Simulation summary

compound	case	theory	remark	fragment magnetic moment from atomic-sphere integration, t = 13.92 fs [μ_B]	fragment magnetic moment from atomic-sphere integration, t = 25.35 fs [μ_B]	fragment magnetic moment from atomic-sphere integration, t = 39.99 fs [μ_B]	fragment magnetic moment from atomic-sphere integration, t = 56.08 fs [μ_B]	fragment magnetic moment from atomic-sphere integration, t = 72.29 fs [μ_B]	fragment magnetic moment from atomic-sphere integration, t = 90.06 fs [μ_B]
initially clean monoclinic HfO<sub>2</sub>(-111) with 5.3 S per nm² substituted for O	recoil ejection of HfS from the surface, one trajectory at a recoil energy of 19.02 eV, collective outward-normal kick to HfS including bridging ligands, 3 Hf-O, 2 Hf-S and 1 S-Hf surface bonds, Hf 1.44 Å below the highest atom, 1.31 nm² cell, 0 K, departing species defined as the kicked atoms and any ligands hanging on them, excluding any that split off	r2SCAN molecular dynamics	may be off, as the trajectory didn't conserve energy well	0.00	0.00	0.00	0.00	0.00	0.00